Compound	Space group	Case	Theory	Result
Sc₂Te₃	P2₁/m, monoclinic	calculated at 300 K	r²SCAN+rVV10	median mean free path of heat carriers 49 nm; median group velocity v_g of the heat carriers 1.9 km/s; median phonon lifetime (heat-carrying modes) 24 ps
K₂CdSn	Cmcm, orthorhombic	-	r²SCAN	mean on-site force constant Φ_ii of K 19 N/m; mean on-site force constant Φ_ii of Cd 58 N/m; mean on-site force constant Φ_ii of Sn 67 N/m
PtSe₂	R-3m, rhombohedral	-	r²SCAN and r²SCAN+rVV10	highest polar LO phonon frequency 231 cm⁻¹
K₄BeAs₂	R-3m, rhombohedral	-	r²SCAN+rVV10	one-dimensional rms displacement of K atoms at 0 K 0.071 Å; one-dimensional rms displacement of Be atoms at 0 K 0.077 Å; one-dimensional rms displacement of As atoms at 0 K 0.054 Å
BeCdSn₂As₄	I-4, tetragonal	calculated at 300 K	r²SCAN+rVV10	frequency below which phonons contribute 50% of κ_L in 100 nm grains 54 cm⁻¹; frequency below which phonons contribute 90% of κ_L in 100 nm grains 120 cm⁻¹
Sr₅Bi₃	P6₃/mcm, hexagonal	-	r²SCAN+rVV10	average vibrational frequency of the strontium atoms 95 cm⁻¹; average vibrational frequency of the bismuth atoms 68 cm⁻¹
Ba₄SrF₁₀	I4/m, tetragonal	n-type carriers	HSE06 + spin-orbit coupling	maximum S²σ/τ at 300 K 2.9 ×10¹⁰ W/(m K² s); maximum S²σ/τ at 600 K 8.5 ×10¹⁰ W/(m K² s); maximum S²σ/τ at 900 K 15 ×10¹⁰ W/(m K² s)
Zn₂TeSe	R3m, rhombohedral	-	HSE06	electronic part of the relative permittivity (ε_el) 6.76; refr. index 2.60; Δn 0.002; sub-gap reflectivity R 0.198; high-frequency polarizability α_∞ 15.9 Å³ per formula unit
Ga₂Te₂S	Imm2, orthorhombic	hole carriers	HSE06 + spin-orbit coupling	thermopower at 600 K for a doping level of 1e+18 cm⁻³ 593 μV K⁻¹; thermopower at 600 K for a doping level of 1e+19 cm⁻³ 398 μV K⁻¹; thermopower at 600 K for a doping level of 1e+20 cm⁻³ 226 μV K⁻¹; thermopower at 600 K for a doping level of 1e+21 cm⁻³ 101 μV K⁻¹
C13H14Cl2CoN2	Imm2	-	r²SCAN+rVV10 and HSE06	elastic constant C44 12.2 GPa; elastic constant C55 7.5 GPa; elastic constant C66 6.9 GPa
CaMgCoF₆	P-31c, trigonal	-	HSE06	electronic part of the relative permittivity (ε_el) 2.06; refr. index 1.44; Δn 0.021; sub-gap reflectivity R 0.032; high-frequency polarizability α_∞ 7.18 Å³ per formula unit
columbite-type ZnV₂O₆	-	calculated at 600 K	r²SCAN	cutoff frequency for 50% of the phonon heat transport 75 cm⁻¹; cutoff frequency for 90% of the phonon heat transport 389 cm⁻¹